## CaSn4Te5 (P4/nmm)
r²SCAN+rVV10 results
lattice thermal conductivity κa at 300 K from r2SCAN BTE calculations: 2.07 W/(m·K)
phonon thermal conductivity along b at 300 K from r²SCAN Boltzmann transport calculations: 2.07 W/(m·K)
r2SCAN BTE lattice thermal conductivity along c at 300 K: 0.91 W/(m·K)
thermal-conductivity-weighted median phonon mean free path at 300 K from r2SCAN BTE calculations: 3.9 nm
isotope-pure κph at T = 300 K, averaged over directions (BTE, r2SCAN): 1.70 W/(m·K)
r2SCAN BTE 4ph share of heat-carrying phonon scattering at T = 300 K: 26.2 %

## (111)-oriented CoRhP surface (F-43m), without spin polarization
r2SCAN meta-GGA results
E_surf: 1.83 J/m²

## Lu5CN4 (I4/m)
r2SCAN meta-GGA results
shear modulus G: 132 GPa
E: 317 GPa

## CaHfO3 (R3c)
HSE06 hybrid DFT results
computed Eg: 6.40 eV

## La3O3(BO3) (P-3)
HSE06 hybrid DFT results
computed Eg: 4.18 eV

## Hg2W3MoSe8 (P-3m1), temperature: 600, bands: hse06, carriers: electrons, doping: 19
phonons at Γ and the response to a field (r²SCAN+rVV10) results
static dielectric constant εs (AMSET input): 13.8
effective polar phonon energy: 20 meV

## Nb4V2B6C3 (C2/m)
r2SCAN meta-GGA results
volume: 9.6 Å³/atom

## PdPtBe4 (Pmn21)
r2SCAN meta-GGA results
E_form: -0.53 eV/atom